1. gallium mononitride, Ir replacing Ga (IrGa), charge -1, spin 3/2, about C3v symmetry, nucleus: Ir with 4 N at 2.11 to 2.14 Å, part of the defect and with the most spin: DD-PBE0 on HSE06 geometries (remark: transition-metal guests' couplings missed their lab check; the orbital term is left out, and may be large; the isotropic part lacks core polarization) axial ¹⁹³Ir hyperfine coupling b (A∥ = a + 2b) 1.21 MHz